First-principles data

| compound | space group | theory | volume magnetization μ_0M [T] | spin polarization at E_F [%] |
|---|---|---|---|---|
| ZnPd5Mn2 | No. 55 | r2SCAN meta-GGA | 0.90 | -8 |
| EuLi2Ge | No. 59 | r2SCAN meta-GGA | 0.93 | 91 |